With DFT (r2SCAN), we obtain for Ir4CaSr (F-43m, No. 216) a principal EFG component V_zz at the Ir site of -18.3 ×10²¹ V/m², a η of the EFG at Ir of 0.00, a magnitude of the Ir quadrupole coupling constant of 361 MHz and an Ir NQR frequency ν_NQR (highest line) of 180 MHz. With r2SCAN+rVV10, we obtain for SnIn2Te2 (C2/m, No. 12) a η of the EFG at Sn of 0.18. With GW (G0W0@HSE06), we obtain for SnAs4Te7 (P-3m1, No. 164) a calculated smallest valence-to-conduction band separation at the same k-point of 0.44 eV. With DFT (r2SCAN), we obtain for Zn3AuIr2Y3 (P-62m, No. 189) a principal EFG component V_zz at the Ir site of 23.6 ×10²¹ V/m², a η of the EFG at Ir of 0.00, a magnitude of the Ir quadrupole coupling constant of 466 MHz and an Ir NQR frequency ν_NQR (highest line) of 233 MHz. With DFT (r2SCAN), we obtain for LaPt2B2C (I4/mmm) a principal EFG component V_zz at the Pt site of 21.7 ×10²¹ V/m² and a η of the EFG at Pt of 0.00. Calculations on Nb2CuSrO6F (I-4m2, No. 119) with HSE06 + SOC yield a relaxation-time-normalized electrical conductivity of the undoped crystal at 600 K of 9.2e-05 ×10¹⁸ per Ω m s. With r2SCAN+rVV10, we obtain for Se (10-10)/trigonal GeO2 (10-10) an interfacial work of separation of 0.25 J m⁻², a d_min (film–substrate) of 3.17 Å and a dipole potential step across the interface of -0.06 eV. With r2SCAN+rVV10, we obtain for SnIrCa (P4/nmm, No. 129) a magnitude of the Ir quadrupole coupling constant of 44.9 MHz and an Ir NQR frequency ν_NQR (highest line) of 22.5 MHz.